Simulation summary

Crystal & Symmetry & Case & Functional & Remark & Result \\
\hline
V6Nb & R-3 & - & HSE & - & mean density of states in a window of roughly ±0.4 eV centred on EF 1.068 states/eV per atom \\
CrCo2Ge & No. 225 & - & GGA-PBEsol & - & mean density of states in a window of roughly ±0.4 eV centred on EF 0.712 states/eV per atom; spin polarization near the Fermi level 76.77 %; maximum site-projected spin moment 2.050 μB \\
Ag2Cu7 & R-3 & - & HSE & doubtful: it includes the strain energy of another functional's geometry & ΔHf 0.08 eV per atom \\
HfTiS2Se2 & No. 12 & two-dimensional crystal, 1L & PET-OMAD-S (machine-learned potential) & doubtful: it includes the strain energy of another functional's geometry & ΔHf -1.33 eV per atom \\
BaSrGe3 & No. 63 & - & r²SCAN & - & unit cell dimension a 4.927 Å; lattice constant b 27.45 Å; c-axis length 4.222 Å; ρ 5.151 g/cm3; average nearest-neighbor distance 2.900 Å; shortest interatomic distance d_min 2.527 Å \\
Au12In3Bi & No. 38 & neutral In_{i} defect, 32-atom supercell, referenced to the pure elements & GGA-PBEsol & doubtful: the cell, or its vacuum, may be too small for this result & E_form 1.79 eV \\
Cu2ZnSnS4 & I-4 & O substituting for S, 1 in 16 & PBEsol0 & - & calculated largest eigenvalue gap in the neighborhood of the Fermi level 2.061 eV; calculated energy gap between occupied and unoccupied states 2.061 eV \\
TiRh8 & - & (110) film, about 11 Å thick ({100} on the underlying cubic axes), with Pt for the outermost Rh & HISS & - & work function 5.26 eV \\
Cs2TaBr2Cl2I2 & Fmmm & - & GGA-PBEsol & - & B0 11 GPa \\
AgSbTe2 & No. 164 & neutral Ag_{Sb} defect (site 1 of 2), 36-atom supercell, referenced to the pure elements & MACE-MPA-0 (machine-learned potential) & - & E_form -0.36 eV \\
Sr4PdAu3Zn4 & Pm & - & DFT-LDA & doubtful: it includes the strain energy of another functional's geometry & ΔHf -0.52 eV per atom \\
Ag3CuF8 & No. 166 & neutral Ag_{i} defect, supercell size: 24 atoms & PBE0 & doubtful: a hybrid seldom loses a moment, so this one has probably kept a false state from its start & calculated largest eigenvalue gap in the neighborhood of the Fermi level 1.972 eV; calculated energy gap between occupied and unoccupied states 0.000 eV; cell spin magnetic moment 0.000 μB; maximum site-projected spin moment 1.144 μB \\
Mg25Mn2Se27 & No. 44 & two solute atoms near each other & PBEsol+DMFT & - & largest long-lived d-shell local moment in the paramagnetic state 4.835 μB; largest instantaneous d-shell moment m_inst 4.852 μB \\
GaTaO4(110) slab & No. 12 & 10.8-Å-thick slab & r²SCAN & - & ionization potential 7.30 eV \\
Co3Zn(11-20) slab & No. 166 & 7.5-Å-thick slab & r²SCAN & - & work function 4.36 eV \\
ScRhSi3 & No. 65 & Pt_{Rh} defect, doped with 25% platinum & r2SCAN+D3(BJ)+SOC & - & mean density of states in a window of roughly ±0.4 eV centred on EF 0.350 states/eV per atom \\
Ti5Ru4Ga & No. 123 & Al_{Ga} defect, substituted fraction x = 1/4 & HSE & - & mean density of states in a window of roughly ±0.4 eV centred on EF 0.347 states/eV per atom \\
Ga4P3As & No. 160 & - & r²SCAN & - & unit cell dimension a 3.892 Å; c-axis length 76.30 Å \\
Ca3N2 & P-3m1 & (11-20) surface, 9.6 Å film & HSEsol & doubtful: it includes the strain energy of another functional's geometry & surface energy σ 1.09 J/m² \\
YHfP2 & No. 166 & - & GGA-PBEsol & - & ΘD (elastic) 404.4 K \\
SrPtSn3 & No. 42 & - & r²SCAN & - & unit cell dimension a 6.872 Å; lattice constant b 6.884 Å; c-axis length 11.12 Å; ρ 8.068 g/cm3; average nearest-neighbor distance 2.824 Å; average nearest-neighbor distance around Sr (CN = 17) 3.704 Å \\
Sc2Pd9Te & No. 123 & - & rVV10 & - & mean density of states in a window of roughly ±0.4 eV centred on EF 0.716 states/eV per atom \\
HgZnS2(100) slab & No. 33 & 10.2-Å-thick slab & r²SCAN & - & conduction band minimum below the vacuum level 4.48 eV \\
YAlSi & - & (110)-oriented film, ~7 Å thick, indexed on the ordered crystal's axes, outermost Al replaced by Cd & SOGGA & - & work function 3.87 eV \\
NbS & P-6m2 & - & HSE & - & mean density of states in a window of roughly ±0.4 eV centred on EF 0.493 states/eV per atom \\
Cs2GeI4 & I4/mmm & (100) surface, 5.8 Å film & GGA-PBEsol & - & conduction band minimum below the vacuum level 3.17 eV \\
AgInSe2 & No. 166 & - & GGA-PBEsol & - & mean density of states in a window of roughly ±0.4 eV centred on EF 0.362 states/eV per atom \\
VCo2NiSi5 & P3m1 & As substituting for Si (site 1 of 5), 1 in 20 & r²SCAN & - & substitution energy E_sub 0.83 eV \\
Mg6Ir2Ag & P-3m1 & - & GGA-PBEsol & - & calculated Eg 0.00 eV \\
PtPd5GeSi2 & Amm2 & (010) surface, 16.7 Å film & r²SCAN & - & surface energy σ 1.52 J/m² \\
Au3Cu(100) slab & No. 139 & 4.0-Å-thick slab & EAM (force field) & - & surface energy σ 1.20 J/m² \\
Hg2Zn4STe5 & No. 8 & neutral Hg_{Zn} defect (site 4 of 4), supercell size: 36 atoms & r²SCAN & doubtful: the result may have an error that comes from the set-up or the analysis & mean outward displacement of first-shell atoms from the defect site 0.162 Å \\